Simulation summary

## Zn2InAl3O8 in P1, Ti substituting for Al (site 3 of 3), 1 in 6
PBEsol results
substitution energy: 1.35 eV

## monoclinic PtSeTe (0 1 0) surface in C2/m, 9.9 Å thick layer
mBEEF results
density of states within about 0.2 eV of the Fermi level: 0.449 states/eV per atom